Calculated properties

DFT (LDA) gives TiMoSi₃C₅ (P3m1, no. 156) a density of states within about 0.4 eV of the Fermi level of 0.341 states/eV per atom.
r²SCAN+SOC gives a neutral Nb monovacancy (VNb) (site 1 of 5) in ordered Ta₀.₁₂₅Nb₀.₈₇₅As₀.₁₂₅P₀.₈₇₅ (P2, no. 3) (32-atom cell) a density of states within about 0.4 eV of the Fermi level of 0.385 states/eV per atom.
hybrid DFT (HSE06) gives the nickel lead arsenide Ni₅PbAs (P4/mmm, no. 123) a volume of 13.1 Å³ per atom.
DFT-PBEsol predicts that Y2PtSi (Amm2) has a density of states within about 0.4 eV of the Fermi level of 0.659 states/eV per atom.
hybrid DFT (HSE06) predicts that a neutral S monovacancy (VS) in CuIn₂S₂Se₂ (C2, no. 5) (35-atom cell, from the pure elements) (remark: doubtful: it includes the strain energy of another functional's geometry) has a formation energy of 0.02 eV.
DFT-PBEsol predicts that intermetallic Mg₃Y₃Pd₂Au (P6̄2m, no. 189) has a lowest optical phonon at the zone centre (negative if imaginary) of 74.55 cm⁻¹.
DFT (r2SCAN) predicts that the magnesium gallium tin arsenide MgGa₂SnAs₄ (I4̄2m, no. 121) has a hole mass (harmonic mean over directions) of 0.146 m_e, a shear modulus (Hill average) of 33.52 GPa, a Young's modulus (Hill average) of 85.25 GPa, an elastic constant C11 of 90.81 GPa, an elastic constant C12 of 47.01 GPa and an elastic constant C13 of 47.12 GPa.
hybrid DFT (HSE06) gives intermetallic Pd₉PtAl₄ (P1, no. 1) (close pair) (remark: doubtful: it includes the strain energy of another functional's geometry) an interaction energy of the pair (negative for attraction) of 0.171 eV.
DFT (r2SCAN) predicts that the strontium nickel phosphide SrNi₆P₂ (P4/mmm, no. 123) has a lattice constant a of 3.816 Å and a lattice constant c of 8.641 Å.
DFT (r2SCAN) predicts that the (11-20) surface of Co6PdNi (P3m1) (3.8 Å film) has a mean distance to the nearest neighbour of 2.359 Å, a distance between the film's outermost nuclei of 2.962 Å and a shortest distance between two atoms of 2.240 Å.
DFT (r2SCAN) predicts that a sheet of Pt2SSe3 (Cm) (2 layers) (remark: doubtful) has an electron affinity of 4.93 eV.
DFT-PBEsol predicts that the magnesium scandium selenide MgSc₅Se₆ (C2/m, no. 12) has a lowest optical phonon at the zone centre (negative if imaginary) of 47.78 cm⁻¹.